Computed values

InGaZnO4 (amorphous, low density, 4.75 g/cm³), Ga atom (bonded to 4 O; 3.27 Å from the defect) at an O vacancy (charge 0; the missing O was bonded to 1 In and 2 Ga; nearest metals In at 1.6 Å, Ga at 1.6 Å, Ga at 2.5 Å, Ga at 3.3 Å and Ga at 3.6 Å)
functional: HSE06 on r²SCAN geometries
remark: such values missed their lab check; a learned potential made the glass; includes a lasting rearrangement of the glass
⁷¹Ga quadrupole coupling C_Q (eQV_zz/h): 10.1 MHz